amorphous SiO2, one H2O molecule, at one cell's bottleneck, in a ring of 11 Si and 11 O atoms, centred 2.18 Å from the nearest atom of the undisturbed glass, closest contact H to O 1.71 Å by rev-vdW-DF2 on r2SCAN+rVV10 geometries (remark: the same calculation in r2SCAN+rVV10 missed its lab check on average over such films; a learned potential made the glass; a lower path may be missing; the top is approximate, as no saddle converged) -> E_TS − E_gas for permeation (TS: highest point of the easiest path through the glass, gas: free-gas reference state) 0.30 eV, activation energy for diffusion, from the most stable site to the top of the easiest path through the glass 0.80 eV
B- and P-doped silica glass with B:P:Si = 3:2:14 (simulated as Si₂₈B₆P₄O₇₅), one Xe atom, at one cell's bottleneck, in a ring of 5 Si, 2 B and 7 O atoms, centred 2.01 Å from the nearest atom of the undisturbed glass, closest contact Xe to O 2.71 Å by r2SCAN on r2SCAN+rVV10 geometries (remark: not checked against measurements; the glass is a bond-switching model; bonds of the glass change; counted from a lower form of the glass) -> E_TS − E_gas for permeation (TS: highest point of the easiest path through the glass, gas: free-gas reference state) 3.88 eV, activation energy for diffusion, from the most stable site to the top of the easiest path through the glass 3.62 eV